First-principles data

With PET-OMat-S (machine-learned potential), we obtain for a neutral Zn monovacancy (site 2 of 3) in MgCd2Zn3Te6 (Pmm2, #25) (24-atom supercell, referenced to the pure elements) a formation energy of 2.3 eV.